Calculated properties

DFT-PBEsol predicts that a S-on-Se substitution in Lu2MnSe4 (Fd-3m, no. 227) (6.25% S-doped) has a total magnetic moment per cell of 20 μ_B and a largest local spin magnetic moment μ_spin of 4.246 μ_B.
DFT-PBEsol gives a Te-on-Al substitution in Al2O3 (Pbcn, no. 60) (12.5% Te-doped) (remark: doubtful) a total magnetic moment per cell of 0.120 μ_B and a largest local spin magnetic moment μ_spin of 0.024 μ_B.
mTASK predicts that Gd substituting for Ca in Ca2Al2O5 (Ima2) (1 in 8) has a total magnetic moment per cell of 8 μ_B and a largest local spin magnetic moment μ_spin of 6.872 μ_B.
r2SCAN+D3(BJ) gives Ca substituting for Ti in rutile TiO2 (P42/mnm) (1 in 16) (remark: doubtful: the moment doesn't fit the electron count, so bands are partly filled on this k-mesh) a total magnetic moment per cell of 0.893 μ_B and a largest local spin magnetic moment μ_spin of 0.091 μ_B.
DFT (LDA) predicts that S substituting for Se (next to 1 Cr, 3 Na and 2 Sc) in Na2ScCrSe4 (P2/m) (1 in 16) has a total magnetic moment per cell of 12 μ_B and a largest local spin magnetic moment μ_spin of 2.986 μ_B.
r2SCAN+D3(BJ) predicts that an In-on-Ge substitution in Ga2Ge2O7 (C2/m, no. 12) (site fraction 1/6) has a total magnetic moment per cell of 1 μ_B and a largest local spin magnetic moment μ_spin of 0.189 μ_B.
DFT (r2SCAN) predicts that a neutral Cd vacancy (site 2 of 2) in Mg2Cd2Zn3O7 (R3m) (42-atom cell) (remark: doubtful: the moment doesn't fit the electron count, so bands are partly filled on this k-mesh) has a total magnetic moment per cell of 1.792 μ_B and a largest local spin magnetic moment μ_spin of 0.468 μ_B.
DFT (r2SCAN) predicts that a Rh-on-Cd substitution in cinnabar-type CdTe (site fraction 1/12) (remark: doubtful: the moment doesn't fit the electron count, so bands are partly filled on this k-mesh) has a total magnetic moment per cell of 0.556 μ_B and a largest local spin magnetic moment μ_spin of 0.349 μ_B.
DFT (LDA) predicts that neutral antisite Sn on the Mn sublattice (site 1 of 2) in MgMn2SnO6 (R3, no. 146) (40-atom simulation cell) has a total magnetic moment per cell of 29 μ_B and a largest local spin magnetic moment μ_spin of 4.516 μ_B.
DFT-PBEsol predicts that a neutral vacancy on the Ti sublattice in Zr2TiSiO8 (Cmm2, no. 35) (48-atom simulation cell) (remark: doubtful: the moment doesn't fit the electron count, so bands are partly filled on this k-mesh) has a total magnetic moment per cell of 2.559 μ_B and a largest local spin magnetic moment μ_spin of 0.427 μ_B.
DFT-PBEsol gives a Mn-on-Y substitution in thortveitite-type Y2Si2O7 (site fraction 1/6) a total magnetic moment per cell of 4 μ_B and a largest local spin magnetic moment μ_spin of 3.409 μ_B.
DFT-PBEsol gives a W-on-Si substitution in Zn2SiO4 (I-42d, no. 122) (site fraction 1/4) (remark: doubtful: the moment doesn't fit the electron count, so bands are partly filled on this k-mesh) a total magnetic moment per cell of 1.482 μ_B and a largest local spin magnetic moment μ_spin of 0.582 μ_B.
DFT (r2SCAN) predicts that a Cr-on-Ni substitution (site 1 of 2) in Ni3GeS4 (I-42m, no. 121) (site fraction 1/12) (remark: doubtful) has a total magnetic moment per cell of 0.351 μ_B.
DFT-PBEsol predicts that Ni substituting for Li in Li2Ba2ZrS5 (C2/m) (1 in 6) has a total magnetic moment per cell of 1 μ_B and a largest local spin magnetic moment μ_spin of 0.683 μ_B.
DFT (r2SCAN) predicts that a neutral B vacancy (site 1 of 2) in GaAlB2P4 (Cm) (32-atom cell) (remark: doubtful) has a total magnetic moment per cell of 0.316 μ_B and a largest local spin magnetic moment μ_spin of 0.242 μ_B.
DFT (r2SCAN) gives a neutral vacancy on the Se sublattice in Li2MnSnSe4 (I-4, no. 82) (32-atom simulation cell) a total magnetic moment per cell of 0.000 μ_B and a largest local spin magnetic moment μ_spin of 4.436 μ_B.
DFT-PBEsol predicts that Si substituting for P (site 2 of 2) in Ga4P3Sb (I-42m) (1 in 12) (remark: doubtful) has a total magnetic moment per cell of 0.258 μ_B and a largest local spin magnetic moment μ_spin of 0.051 μ_B.
TPSS gives neutral interstitial Si in SnSi9 (I-4, no. 82) (30-atom simulation cell) (remark: doubtful) a total magnetic moment per cell of 0.004 μ_B.
TM gives a Ge-on-O substitution in B1 CaO (12.5% Ge-doped) a total magnetic moment per cell of 2 μ_B and a largest local spin magnetic moment μ_spin of 0.712 μ_B.
DFT (r2SCAN) gives a Cd-on-In substitution (site 4 of 4) in In2BAs3 (P3m1, no. 156) (site fraction 1/16) (remark: doubtful) a total magnetic moment per cell of 0.976 μ_B.
r2SCAN+D3(BJ)-ATM gives a vanadium-on-Ga substitution in rock salt GaN (site fraction 1/16) a total magnetic moment per cell of 1.998 μ_B and a largest local spin magnetic moment μ_spin of 1.712 μ_B.
r2SCAN+rVV10 predicts that a neutral O interstitial in Fr2NaFeCl6 (Fm-3m) (30-atom cell) has a total magnetic moment per cell of 17 μ_B and a largest local spin magnetic moment μ_spin of 4.072 μ_B.
DFT (r2SCAN) predicts that a B-on-C substitution in NiC4N6 (P4_2/mnm, no. 136) (site fraction 1/16) has a total magnetic moment per cell of 9 μ_B and a largest local spin magnetic moment μ_spin of 1.749 μ_B.
DFT (r2SCAN) predicts that a Sn-on-Al substitution (site 4 of 5) in InAl5As4Sb2 (P3m1, no. 156) (site fraction 1/20) (remark: doubtful: the moment doesn't fit the electron count, so bands are partly filled on this k-mesh) has a total magnetic moment per cell of 0.767 μ_B and a largest local spin magnetic moment μ_spin of 0.106 μ_B.